First-principles data

Q: What does G0W0@ωB97X-D3(BJ)//ωB97X-D3(BJ) give for gaseous Ni(MeCp)(OH) (name: hydroxo(methylcyclopentadienyl)nickel) (remark: not checked against measurements)?
A: The binding energy of occupied level 31 counted down from the HOMO, degenerate levels counted once is 27.4 eV and the binding energy of occupied level 32 counted down from the HOMO, degenerate levels counted once is 28.9 eV.

Task: estimate the G0W0@ωB97X-D3(BJ)//ωB97X-D3(BJ) result for gaseous NiH(dmap) (name: (1-dimethylamino-2-propoxo)hydridonickel) (remark: not checked against measurements).
Answer: binding energy of occupied level 31 counted down from the HOMO, degenerate levels counted once 15.8 eV, binding energy of occupied level 32 counted down from the HOMO, degenerate levels counted once 16.4 eV, binding energy of occupied level 33 counted down from the HOMO, degenerate levels counted once 16.4 eV, binding energy of occupied level 34 counted down from the HOMO, degenerate levels counted once 16.9 eV, binding energy of occupied level 35 counted down from the HOMO, degenerate levels counted once 17.2 eV and binding energy of occupied level 36 counted down from the HOMO, degenerate levels counted once 17.3 eV

Task: estimate the G0W0@ωB97X-D3(BJ)//ωB97X-D3(BJ) result for gaseous NiCl2(NCMe) (name: (acetonitrile)dichloronickel) (remark: not checked against measurements).
Answer: binding energy of occupied level 31 counted down from the HOMO, degenerate levels counted once 26.5 eV and binding energy of occupied level 32 counted down from the HOMO, degenerate levels counted once 30.6 eV

Q: What does G0W0@ωB97X-D3(BJ)//ωB97X-D3(BJ) give for gaseous CoCp(vtms) (name: (cyclopentadienyl)(vinyltrimethylsilane)cobalt) (remark: not checked against measurements)?
A: The binding energy of occupied level 31 counted down from the HOMO, degenerate levels counted once is 16.0 eV, the binding energy of occupied level 32 counted down from the HOMO, degenerate levels counted once is 17.2 eV, the binding energy of occupied level 33 counted down from the HOMO, degenerate levels counted once is 17.7 eV, the binding energy of occupied level 34 counted down from the HOMO, degenerate levels counted once is 18.9 eV, the binding energy of occupied level 35 counted down from the HOMO, degenerate levels counted once is 21.9 eV and the binding energy of occupied level 36 counted down from the HOMO, degenerate levels counted once is 22.2 eV.